Calculated properties

| Crystal | Space group | System | Functional | Maximum first-shell bond length around tungsten [angstrom] | Relative volume variation [%] |
|---|---|---|---|---|---|
| MoTa8W3 | Immm, no. 71 | at 16 GPa | r²SCAN | 2.780 | -5.867 |